Q: What does a mean-field microkinetic model on r2SCAN+rVV10//rev-vdW-DF2 (worse than guessing on published processes) give for thermal-mode ALD Ir on Ir(111) (precursor: Ir(CH2CHCH2)(CO)3, co-reactant: N2O) (doses: 10 Pa for 2 s then 100 Pa for 10 s, with 5 s purges) (remark: this model missed its lab check; the model has no sink for the precursor's carbon, so any that stays limits growth; near this end, growth that counts as self-limited may still rise with the dose)?
A: The lowest temperature of the ALD window (scanned from 50 to 400 °C) is 300 °C.

Task: estimate the DFT-r2SCAN result for interstitial Ag (Ag_i) in IrSi (iridium silicide) [No. 62] (remark: not checked against measurements; it pushes an atom of Ir off its site).
Answer: solution energy (against bulk Ag) 2.97 eV

Q: What does PBEsol (partly with r2SCAN force constants) + T-matrix and Boltzmann transport give for interstitial Al (Al_i) in wurtzite GaN (+1 charge state, 1 × 10²⁰ defects per cm³, excluding scattering by free carriers, isotropic average) (remark: the same calculation in r2SCAN missed its lab check on dopants that give free carriers; the defect's scattering is probably a little low; rough, as an atom is too loosely held to be harmonic)?
A: The lattice thermal conductivity at 300 K (with only the defect's force-constant change, as if it had no mass) is 81.6 W/(m K).

Task: estimate the HISS result for a substitutional Se on the site of a threefold N with two Si and one Al neighbours, near the Si3N4/polar Al0.25Ga0.75N interface (interface 1, a-Si3N4 on the metal face of Al0.25Ga0.75N(0001), 1.1 Å into the Si3N4) (remark: one site in one model; a metastable level in HSE06; the carrier is trapped on other atoms nearby; the same calculation in HSE06 missed its lab check).
Answer: transition level above valence band of Al0.25Ga0.75N (+1/0) 1.19 eV

Q: What does r2SCAN on HSE06 geometries give for a Tc-for-Al substitution (Tc_Al) in corundum (Al2O3) (charge +2, spin 1, about C1 symmetry, nucleus: Al with 6 O at 1.81 to 2.04 Å, 2.89 Å from the atom with the most spin) (remark: the isotropic part lacks core polarization)?
A: The isotropic ²⁷Al hyperfine coupling a is 9.20 MHz and the axial ²⁷Al hyperfine coupling b (A∥ = a + 2b) is 1.05 MHz.

Task: estimate the r2SCAN ΔSCF on HSE06 geometries result for a C atom (bonded to 4 Si at 1.87 to 1.90 Å; 2.4 Å from the defect's centre; 3.3 Å into the 4H-SiC from the interface at the C face (000-1) of 4H-SiC) at interstitial H (charge 0; spin moment 1 μB; 2.1 Å into the 4H-SiC from the interface at the C face (000-1) of 4H-SiC) in a stack of nitrided SiO2 layer on the basal faces of 4H-SiC (remark: atoms' shifts narrowly missed their lab check; one small model of the interface; the mean of any spin-split line).
Answer: core-level C 1s binding-energy shift (relative to the mean line inside the 4H-SiC without the defect) 0.07 eV

Task: estimate the r2SCAN+rVV10 result for WF6 adsorbed on α-cristobalite SiO2(101) with 4.9 Si-H per nm² (coverage 0.61 per nm², intact).
Answer: net Bader charge on the adsorbate -0.02 e and vacuum level shift on adsorption 0.01 eV

Task: estimate the r2SCAN+rVV10 result for the band of the symmetric La-O stretch of OH bonded to Hf and two La (one mode per cell) at the reacting site after the step O-H* + O-HfCl3* → (O)2HfCl2* + HCl (earlier: HfCl4 binds at O-H and loses Cl as HCl) on hydroxyl-terminated hexagonal La2O3(0001) with a surface OH density of 10.0 nm⁻² (computational cell 1.2 nm² in area) (remark: one of several forms of this termination; the product may have lower forms).
Answer: mean length of the stretching bonds 2.489 Å and Cartesian force constant between the bond's two atoms (along the bond) 3.2 eV/Å²

Task: estimate the transition-state theory on r2SCAN+rVV10 result for the reaction AlCl3(g) → AlCl2* + Cl* (dissociative adsorption; the two halves go to the two atoms of one dimer) at whichever two nearby dimer atoms give the lowest path (bare Si and bare Si) on clean silicon (001) surface with the 2×1 reconstruction (simulation box cross-sectional area: 2.36 nm2) (remark: this method missed its lab check on barriers; the saddle may be that of another motion).
Answer: log10 of the rate constant of crossing the barrier in s⁻¹ (from the adsorbed state, 400 °C) 10.6, log10 of the rate constant of crossing the barrier in s⁻¹ (from the adsorbed state, 600 °C) 11.0, log10 of the rate constant of crossing the barrier in s⁻¹ (from the adsorbed state, 800 °C) 11.2 and log10 of the rate constant of crossing the barrier in s⁻¹ (from the adsorbed state, 1000 °C) 11.4

Q: What does r2SCAN ΔSCF on r2SCAN+rVV10 geometries give for a surface Ta atom (bonded to 10 Ta, and to Cl of the adsorbate; 0.1 Å above the adsorbate-free surface's top heavy atom; one of 6 alike) beside reacted SiCl4 (split into ClSi (on Ta) and 3 × Cl (on Ta)) on clean Ta(110) (adsorbed at an areal density of 0.81/nm²) (remark: its lab check passed, but had no case like this; other products may be lower)?
A: The core-level Ta 4f7/2 binding energy (from the Fermi level, calibrated to one measured line) is 22.03 eV, the core-level Ta 4f7/2 binding-energy shift (relative to the substrate's own line) is 0.46 eV, the initial-state part of the Ta 4f7/2 shift (relative to the substrate's own line) is 0.53 eV and the final-state (screening) part of the Ta 4f7/2 shift (relative to the substrate's own line) is -0.07 eV.

Q: What does DFT-r2SCAN give for an O atom (bonded to 1 In and 2 Ga; 2.87 Å from the defect) at an O vacancy holding one H (charge +1; as H on metal; the missing O was bonded to 2 Ga and 1 Zn; nearest metals Ga at 1.7 Å, Zn at 2.2 Å, Ga at 2.9 Å, Ga at 3.0 Å and Zn at 3.3 Å) in amorphous InGaZnO_x (In/Ga/Zn molar ratio 1/2/1) (remark: such values missed their lab check; a learned potential made the glass; includes a lasting rearrangement of the glass)?
A: The quadrupole coupling C_Q of ¹⁷O is 4.96 MHz and the field-gradient asymmetry η is 0.04.

Task: estimate the r2SCAN-D4//ωB97X-D3(BJ) result for the gas-phase dissociative electron attachment e⁻ + TeH(OtBu) → Te(OtBu)⁻ + H (remark: not checked against measurements).
Answer: thermochemical threshold energy at 0 K 0.78 eV